Simulation summary

According to LDA, SnSi11 [R3] has a lowest Γ-point phonon frequency excluding acoustic modes (imaginary reported as negative) of 78.40 1/cm.